Cu (fcc) sigma-3 (111)[11̄0] symmetric tilt grain boundary containing Ga (1 solute atom per 0.66 nm²) was studied in RPBE (remark: the same calculation in r2SCAN missed its lab check), where its ΔE_seg for the most stable segregation site, bulk Cu substitutional reference (negative = attractive) equals 0.00 eV.